Computed values

Q: What does DFT-LDA give for Hf₂Ir₃Ni₄ [C2/m]?
A: The density of states within about 0.2 eV of the Fermi level is 0.916 states/eV per atom.

Task: estimate the r²SCAN result for TaTiCo₃Cu [R3m] (uniaxial ε_[0001] = +2.4%, ε⊥ = 0).
Answer: density of states within about 0.2 eV of the Fermi level 1.235 states/eV per atom, energy relative to the unstrained cell 8.661 meV/atom and uniaxial stress, positive in tension 8.783 GPa